First-principles data

At the r2SCAN level, NaLaAuAs in F-43m shows a mean electron mass of 0.16 electron masses.
According to PBEsol, KAuH2 in R-3m has a mean electron mass of 0.53 electron masses.
At the BLYP level, Cs2TeBr3Cl3 in Cm shows a mean electron mass of 0.77 electron masses.
At the vdW-DF3-opt2 level, Pb2SnSTe2 in P3m1 shows a mean electron mass of 0.12 electron masses.
According to PBEsol, Li2GaAlO4 in I-4 has a mean electron mass of 0.44 electron masses.
At the MS1 level, Sr2CdO2ClBr in I4mm shows a mean electron mass of 0.34 electron masses.
At the r2SCAN level, CdZn2In2O6 in R3m shows a mean electron mass of 0.18 electron masses.
At the mBEEF level, ZnAlPS in R3m (remark: doubtful) shows a mean electron mass of 0.25 electron masses.